DFT results

DFT (PBEsol) run on diffusion of the pair of substitutional S and a vacancy on Al sites along the coincidence interface of Al3Sc(111) with O-terminated α-quartz SiO2(0001), surface cell ratio 3:4, misorientation 30°, ε1 = 1.7% and ε2 = 1.7% in SiO2 (remark: the same calculation in r2SCAN missed its lab check; an idealized interface; a lower structure may exist) finished: defect formation energy at the boundary minus that of the same defect in bulk Al3Sc = -3.81 eV